Simulation summary

a mean-field microkinetic model on optB88-vdW//rev-vdW-DF2 (worse than guessing on published processes) predicts that thermal ALD of Ru on Ru(0001) from Ru(C6H6)(tmm), then O2, then CH3OH (doses: 10 Pa for 2 s then 100 Pa for 10 s then 100 Pa for 10 s, with 5 s purges, tmm: trimethylenemethane) (remark: this model missed its lab check; the model has no sink for the precursor's carbon, so any that stays limits growth; self-limited growth; not yet steady) has a net Ru GPC at 100 °C of 0.42 atoms/nm².